First-principles data

Crystal; Symmetry; Case; observed; Theory; Remark; E_surf [J m⁻²]
BaYBi; I4/mmm; (100) surface, 7.3 Å film; -; PET-OMAD-S (machine-learned potential); -; 0.59
TiTaWAl; P4mm; (110) surface, 9.2 Å film; -; DFT (r2SCAN); -; 2.44
LiO4PZn(100) surface; #82; film 9.5 angstroms in thickness; -; hybrid DFT (HSE06); -; 0.65
Au4Pd2Ti(100) surface; #12; film 13.5 angstroms in thickness; -; BLYP; doubtful: it includes the strain energy of another functional's geometry; 0.83
Ba2O(100) surface; #129; film 5.1 angstroms in thickness; -; DFT (r2SCAN); -; 0.25
Ni4Pt5(110) surface; #139; film 5.7 angstroms in thickness; -; DFT (r2SCAN); -; 2.03
CdCl4K2(100) surface; #12; film 17.2 angstroms in thickness; -; DFT (r2SCAN); -; 0.23
ordered Cd0.25Zn0.75S0.5Te0.5(11-20) surface; #156; film 6.2 angstroms in thickness; -; hybrid DFT (HSE06); -; 0.28
GeIrY2(010) surface; #11; film 8.2 angstroms in thickness; -; DFT (PBEsol); -; 1.41
Li6S2Se; I4/mmm; (101) surface, 11.9 Å film; -; DFT-LDA; doubtful: it includes the strain energy of another functional's geometry; 0.55
Al2O3(001) surface; #14; film 7.5 angstroms in thickness; Al2O3 (phase not stated): mean surface energy = 0.905 J/m² (polycrystal); BLYP; doubtful: it includes the strain energy of another functional's geometry; 1.31
Bi2Sr3(11-20) surface; #164; film 14.1 angstroms in thickness; -; DFT (PBEsol); -; 0.53
CrI3Rb(100) surface; #12; film 20.4 angstroms in thickness; -; r2SCAN+rVV10; doubtful: it includes the strain energy of another functional's geometry; 0.17
CuGeO3(010) surface; #14; film 6.8 angstroms in thickness; -; DFT (PBEsol); -; 0.95
Au2Ga2Y(100) surface; #139; film 7.9 angstroms in thickness; -; DFT (r2SCAN); -; 1.16
ordered Cd0.8Zn0.2S0.8Te0.2(010) surface; #44; film 8.3 angstroms in thickness; -; DFT (PBEsol); -; 0.36
ordered Mg0.5Cd0.5S0.5Se0.5(100) surface; #31; film 6.2 angstroms in thickness; -; DFT-LDA; doubtful: it includes the strain energy of another functional's geometry; 0.55
BaN3W(001) surface; #12; film 12.4 angstroms in thickness; -; r2SCAN+SOC; doubtful: it includes the strain energy of another functional's geometry; 1.06
orthorhombic-I HfO2(010) surface; -; film 15.0 angstroms in thickness; -; DFT (PBEsol); -; 1.92
CIn2Ti4(001) surface; #141; film 12.7 angstroms in thickness; -; DFT-LDA; doubtful: it includes the strain energy of another functional's geometry; 1.37
CaO8V3(110) surface; #12; film 4.7 angstroms in thickness; -; r2SCAN+rVV10; -; 0.58
hcp Ni(11-20) surface; -; film 7.3 angstroms in thickness; Ni (Fm-3m): mean surface energy = 2.28 J/m² (solid-vapor surface); MACE-MPA-0 (machine-learned potential); -; 3.12
CaHf4Zn5(110) surface; #123; film 9.4 angstroms in thickness; -; HSEsol; doubtful: it includes the strain energy of another functional's geometry; 1.63
BiCoO3(001) surface; #62; film 10.6 angstroms in thickness; -; CHGNet 0.3.0 (machine-learned potential); -; 0.41
HfB; Cmcm; (001) surface, 8.0 Å film; -; HISS; doubtful: it includes the strain energy of another functional's geometry; 3.00
TaVW4(110) surface; #123; film 8.9 angstroms in thickness; -; hybrid DFT (HSE06); doubtful: it includes the strain energy of another functional's geometry; 3.43
ZrRhPdAl; I-4m2; (100) surface, 8.3 Å film; -; PET-OMat-S (machine-learned potential); -; 1.52
InKTe2(100) surface; #140; film 12.8 angstroms in thickness; -; hybrid DFT (HSE06); -; 0.15
IO4Rb(001) surface; #88; film 12.9 angstroms in thickness; -; TM; doubtful: it includes the strain energy of another functional's geometry; 0.21
ordered In0.5Ga0.5F3(11-20) surface; #148; film 7.8 angstroms in thickness; -; GAM; doubtful: it includes the strain energy of another functional's geometry; 0.71
BaCuZn2(11-20) surface; #160; film 8.6 angstroms in thickness; -; DFT (PBEsol); -; 0.82
AuPd8Sn6(11-20) surface; #148; film 7.8 angstroms in thickness; -; DFT (PBEsol); -; 1.28